| compound | space group | method | dν/dP of the highest-wavenumber mode [cm-1/GPa] | γi of the highest-frequency mode | lowest Grüneisen parameter among modes from 50 cm-1 upward | bulk modulus [GPa] | experimental value |
|---|---|---|---|---|---|---|---|
| orthorhombic Sc3IrC4 | Immm | r²SCAN | 3.9 | 0.70 | 0.53 | 195 | - |
| hexagonal ScAgGe | P-62m | r²SCAN | 3.3 | 1.43 | 1.43 | 102 | - |
| CaCu2Sn2 | C2/m | r²SCAN | 4.8 | 1.52 | 1.3 | 69 | - |
| tetragonal CeAu2Al2 | P4/nmm | r²SCAN | 6.8 | 2.13 | 1.4 | 101 | - |
| γ-titanium monoaluminide | - | r²SCAN | 4.9 | 1.78 | 1.56 | 113 | TiAl (γ, P4/mmm): bulk modulus 110 GPa (298 K) |
| orthorhombic CoNi2 | Immm | r²SCAN | 2.5 | 2.09 | 1.76 | 223 | - |
| Fe7Co | Im-3m | r²SCAN | 3.0 | 1.93 | 1.1 | 205 | - |
| Ca6MnN5 | P63/mcm | r²SCAN | 6.2 | 0.68 | 0.21 | 84 | - |